Crystal; System; Theory; Remark; r_max(Ru–C), adsorbate-internal bonds [Å]; r_max(C–O), adsorbate-internal bonds [Å]
Ru(tmm)(CO)3 adsorbed on Al-terminated RuAl(100) precovered with 22.3 Ru per nm²; 1.61 nm² cell, tmm: trimethylenemethane; rev-vdW-DF2; "an adsorbed state may be short-lived; it may split as it lands; the search may have missed a lower arrangement of the layer"; 2.20; 1.22